Computed values

Task: estimate the AM05 result for orthorhombic ordered Ge0.25Si0.75O2 (Immm, #71) (+4.5% shear deformation between [010] and [001]).
Answer: hole effective mass (harmonic mean over directions) 1.380 mₑ

Task: estimate the GGA-PBE result for Sr2TiPbO6 (P4/mmm) (remark: doubtful).
Answer: hole effective mass (harmonic mean over directions) 0.533 mₑ

Q: What does r²SCAN give for trigonal HfZrSiO6 (P3m1, #156) (remark: doubtful)?
A: The hole effective mass (harmonic mean over directions) is 1.415 mₑ.

Task: estimate the r²SCAN result for a 2D slab of gallium mononitride.
Answer: hole effective mass (harmonic mean over directions) 1.232 mₑ

Task: estimate the GGA-PBE result for cubic VCoSi (F-43m, #216).
Answer: hole effective mass (harmonic mean over directions) 0.718 mₑ, arithmetic mean of the Voigt and Reuss shear moduli 105.4 GPa, VRH-averaged elastic modulus E 267.3 GPa, c11 319.8 GPa and c12 128.8 GPa

Q: What does GGA-PBEsol give for MgZn4S4Se (R3m) (+2.4% biaxial strain in the (0001) plane, other dimensions held)?
A: The hole effective mass (harmonic mean over directions) is 0.412 mₑ, the strain energy E_s is 11.12 meV per atom and the ⟨σ_∥⟩ (tension positive) is 3.619 GPa.

Q: What does LDA give for rhombohedral Sc5AlN6 (R32, #155)?
A: The hole effective mass (harmonic mean over directions) is 0.379 mₑ.

Q: What does LDA give for monoclinic AlPN2 (C2/m, #12)?
A: The hole effective mass (harmonic mean over directions) is 0.961 mₑ.

Q: What does GGA-PBE give for a 2D slab of gallium monotelluride (biaxial strain ε_∥ = +0.8%)?
A: The hole effective mass (harmonic mean over directions) is 1.573 mₑ, the strain energy E_s is 0.782 meV per atom and the avg. in-plane σ_2D (tension > 0) is 0.533 N/m.

Q: What does LDA give for cubic ordered Sn0.5Si0.5O2 (F-43m, #216) (remark: doubtful)?
A: The hole effective mass (harmonic mean over directions) is 2.448 mₑ.

Task: estimate the GGA-PBEsol result for rhombohedral ordered Sn0.125Si0.875C (R3m, #160) (+1.2% shear deformation between [0001] and [1-100]).
Answer: hole effective mass (harmonic mean over directions) 0.612 mₑ, strain energy E_s 0.681 meV per atom and τ 1.653 GPa

Q: What does GGA-PBEsol give for hexagonal carborundum (P-6m2, #187) (uniaxial strain ε = -2% along [1-100]) (remark: doubtful)?
A: The hole effective mass (harmonic mean over directions) is 0.732 mₑ.
As measured, unstrained SiC (phase not stated) has a hole mass of 1 m_e (mean value).

Task: estimate the LDA result for monoclinic ordered MgSnS1.5Se0.5 (Pm, #6).
Answer: hole effective mass (harmonic mean over directions) 0.299 mₑ

Task: estimate the GGA-PBEsol result for monoclinic magnesium metasilicate (Cm, #8) (P = 5 GPa) (remark: doubtful).
Answer: hole effective mass (harmonic mean over directions) 1.582 mₑ

Task: estimate the LDA result for monoclinic lanthanum yttriate (Cm, #8) (-1% (001) biaxial strain) (remark: doubtful).
Answer: hole effective mass (harmonic mean over directions) 1.892 mₑ

Task: estimate the GGA-PBE result for cubic trigermanium tetranitride (I-43d, #220) (-2.25% equibiaxial strain in (110), other strain components zero) (remark: doubtful).
Answer: hole effective mass (harmonic mean over directions) 1.855 mₑ and strain energy E_s 17.06 meV per atom

Task: estimate the GGA-PBE result for tetragonal Sn2GaNbO6 (P4/mmm, #123).
Answer: hole effective mass (harmonic mean over directions) 0.379 mₑ

Task: estimate the GGA-PBE result for trigonal BaMg2Bi2 (P-3m1, #164).
Answer: hole effective mass (harmonic mean over directions) 0.102 mₑ

Task: estimate the r²SCAN result for tetragonal Pb2TiSnO6 (I4mm, #107).
Answer: hole effective mass (harmonic mean over directions) 0.735 mₑ

Task: estimate the GGA-PBEsol result for a sheet of Sn2Ge2P2IBr (-1.5% biaxial strain in its plane).
Answer: hole effective mass (harmonic mean over directions) 0.328 mₑ, strain energy E_s 2.784 meV per atom and avg. in-plane σ_2D (tension > 0) -1.272 N/m

Q: What does r²SCAN give for orthorhombic Pb2ScVO6 (Amm2, #38) (with the lattice vectors of Pb2ScNbO6)?
A: The hole effective mass (harmonic mean over directions) is 0.677 mₑ.

Task: estimate the rSCAN result for trigonal YAl5N6 (P-3m1, #164).
Answer: hole effective mass (harmonic mean over directions) 0.488 mₑ

Q: What does LDA give for titanium(IV) oxide-B (uniaxial strain ε = +1.2% along [010])?
A: The hole effective mass (harmonic mean over directions) is 3.635 mₑ, the strain energy E_s is 1.370 meV per atom and the uniaxial stress (tension positive) is 3.205 GPa.
Experiment gives unstrained TiO2 (anatase, I41/amd) a hole mass of 0.8 m_e (298 K).

Q: What does AM05 give for orthorhombic HfGeSi2O8 (Imm2, #44) (-2% (001) biaxial strain)?
A: The hole effective mass (harmonic mean over directions) is 1.489 mₑ.

Task: estimate the r²SCAN result for Cs2AgYCl6 (Fm-3m) (+4.5% uniaxial strain along [001]).
Answer: hole effective mass (harmonic mean over directions) 0.871 mₑ

Task: estimate the GGA-PBE result for monoclinic ordered Sc0.25Ga0.5Al0.25N (Pm, #6) (remark: doubtful).
Answer: hole effective mass (harmonic mean over directions) 0.601 mₑ

Q: What does GLLB-SC give for trigonal ordered CuIn0.5Al0.5Se2 (P-3m1, #164) (uniaxial strain ε = +0.75% along [11-20])?
A: The hole effective mass (harmonic mean over directions) is 0.659 mₑ.

Task: estimate the AM05 result for monoclinic HfNb2GeO8 (Cm, #8) (remark: doubtful).
Answer: hole effective mass (harmonic mean over directions) 2.525 mₑ

Task: estimate the GFN1-xTB (tight binding) result for monoclinic WSSe (Cm, #8) (-0.8% (100) biaxial strain) (remark: doubtful).
Answer: hole effective mass (harmonic mean over directions) 0.820 mₑ

Q: What does GGA-PBEsol give for MgCdSn2O6 (R3) (at 2.5 GPa)?
A: The hole effective mass (harmonic mean over directions) is 2.143 mₑ.

Q: What does mBJ give for chalcopyrite ZnSiAs2 (I-42d)?
A: The hole effective mass (harmonic mean over directions) is 0.241 mₑ.

Task: estimate the GGA-PBE result for rhombohedral lunar caustic (R3m, #160) (with the lattice vectors of KNO3) (remark: doubtful).
Answer: hole effective mass (harmonic mean over directions) 3.010 mₑ